DFT results

| compound | symmetry | case | method | remark | result |
|---|---|---|---|---|---|
| Al2 Ga1 Mg2 | #10 | - | PET-MAD-S 1.6 (machine-learned potential) | doubtful | minimum optical phonon frequency ω_min at the Γ point (imaginary modes negative) 58.41 cm⁻¹ |
| ordered Ga2S2Te0.25Se0.75 | #25 | - | PET-OMat-S (machine-learned potential) | - | mean atomic volume 26.2 Å^3/atom |
| P1 Rh5 Zr1 | #123 | - | DFT-HSE06 | - | DOS within ~0.4 eV of EF 0.484 states/eV per atom |
| ordered ZnS0.375Se0.375Te0.25 | #156 | Bi substitutional on Te (site 1 of 2), substitution level 1/6 | optB88-vdW | doubtful: it includes the strain energy of another functional's geometry | energy of substitution 1.70 eV |
| Cu4 Mo1 Pt5 | #123 | (101) face, thickness t = 5.4 Å | DFT-HSE06 | doubtful: it includes the strain energy of another functional's geometry | surface energy γ 1.91 J m⁻² |
| B2 VRu | Pm-3m | Pt substituting for V, 1 in 16 | DFT-r2SCAN | - | DOS within ~0.4 eV of EF 1.163 states/eV per atom |
| Hf1 Mo1 Zn1 Zr1 | #99 | vanadium substitutional on Zr, substitution level 1/8 | DFT-r2SCAN | - | energy of substitution 0.62 eV |
| Cl3 Co1 Cu1 I1 | #1 | - | DFT-PBEsol | - | incompressibility 7 GPa |
| ordered Ta2Se1.5S1.5 | #6 | - | DFT-r2SCAN | - | mean atomic volume 19.1 Å^3/atom |
| P2 Ti1 W1 | #164 | (11-20) face, thickness t = 11.2 Å | DFT-PBEsol | - | DOS within ~0.2 eV of EF 0.663 states/eV per atom |
| Ba2 Bi1 Ir1 O6 | #2 | - | DFT-r2SCAN | doubtful | mean atomic volume 15.3 Å^3/atom |
| CaZnAl | - | (100) film, about 9 Å thick (on the ordered crystal's own axes), with Mg for the outermost Al | DFT-HSE06 | - | calculated band gap 0.00 eV |